First-principles data

* tetragonal Pt2CuIn in P4/mmm: anisotropic Eliashberg theory in r²SCAN Tc (anisotropic Eliashberg, r2SCAN) 0.0 K
* V2RhC in P63/mmc: anisotropic Eliashberg theory in r²SCAN Tc (anisotropic Eliashberg, r2SCAN) 1.4 K
* rhombohedral Tm2RuZn3 in R-3m: anisotropic Eliashberg theory in r²SCAN Tc (anisotropic Eliashberg, r2SCAN) 0.4 K
* rhombohedral Zr8C4O3 in R-3m: anisotropic Eliashberg theory in r²SCAN Tc (anisotropic Eliashberg, r2SCAN) 0.5 K
* MgPd5 in R32: anisotropic Eliashberg theory in r²SCAN Tc (anisotropic Eliashberg, r2SCAN) 0.1 K
* PrPdSn in P-62m: anisotropic Eliashberg theory in r²SCAN Tc (anisotropic Eliashberg, r2SCAN) 0.0 K
* orthorhombic ZrTiC in Imma: anisotropic Eliashberg theory in r²SCAN Tc (anisotropic Eliashberg, r2SCAN) 0.0 K
* IrTe2 in P-3m1: anisotropic Eliashberg theory in r²SCAN Tc (anisotropic Eliashberg, r2SCAN) 5.3 K
* FeB-type HfSi in Pnma: anisotropic Eliashberg theory in r²SCAN Tc (anisotropic Eliashberg, r2SCAN) 0.0 K
* orthorhombic Ho2Pt in Pnma: anisotropic Eliashberg theory in r²SCAN Tc (anisotropic Eliashberg, r2SCAN) 0.6 K
* orthorhombic Zr3GeN in Cmcm: anisotropic Eliashberg theory in r²SCAN Tc (anisotropic Eliashberg, r2SCAN) 0.2 K
* C15 CaAl2 in Fd-3m: anisotropic Eliashberg theory in r²SCAN Tc (anisotropic Eliashberg, r2SCAN) 0.0 K